DFT results

Be₂F₆LiNa (C2/c) by GGA-PBE → magnetic moment 0.00 μB per atom
K₃LaP₆ (R3̄c) by r2SCAN+rVV10 → magnetic moment 0.00 μB per atom
CrFeO₅Si (C2/c) by PBE+U → magnetic moment 0.00 μB per atom
MoNaO₂ (R3̄m) by r²SCAN → magnetic moment 0.00 μB per atom
KCu3S2 (P-3m1) by HSE → magnetic moment 0.00 μB per atom
AlB₄O₁₂Sc₃ (R32) by GGA-PBE → magnetic moment 0.00 μB per atom
LiIO3 (Pna21) by r²SCAN → magnetic moment 0.00 μB per atom
ClFeO (Pmmn) by r2SCAN+rVV10 → magnetic moment 0.00 μB per atom
HfNiO₈Ta₂ (P2) by GGA-PBE → magnetic moment 0.00 μB per atom
MnSe (Pm3̄m) by GGA-PBE → magnetic moment 0.00 μB per atom
SbSeTeTl (Cm) by r2SCAN+rVV10 → magnetic moment 0.00 μB per atom
tetragonal CsF₂H by GGA-PBE → magnetic moment 0.00 μB per atom
Ag₂CsNaTe₂ (P3̄m1) by r2SCAN+rVV10 → magnetic moment 0.00 μB per atom
Cl₆K₂MnNi (P2₁/m) by r2SCAN+U+rVV10 → magnetic moment 0.00 μB per atom
INi₂Th₂ (P6₃/mmc) by r2SCAN+rVV10 → magnetic moment 0.00 μB per atom
ClCuTe₂ (P2₁/c) by r2SCAN+D4 → magnetic moment 0.00 μB per atom
Ag₃Cr₂F₁₂ (C2/m) by r2SCAN+U → magnetic moment 0.18 μB per atom
Mn3Se4 (Cmmm) by r²SCAN → magnetic moment 1.86 μB per atom
La4Mg2PdZn3 (Immm) by r²SCAN → magnetic moment 0.00 μB per atom
Ca2CrReO6 (P21/c) by r²SCAN → magnetic moment 0.10 μB per atom
CaLaV2O6 (R32) by r²SCAN (remark: the magnetic order is undecided) → magnetic moment 0.00 μB per atom
Cs2TeO3 (P321) by GGA-PBE → magnetic moment 0.00 μB per atom
As₄SmZn₄ (P3̄m1) by r²SCAN (remark: 4f moments left out) → magnetic moment 0.00 μB per atom
CdGd₂S₄ (I4̄2d) by GGA-PBE → magnetic moment 0.00 μB per atom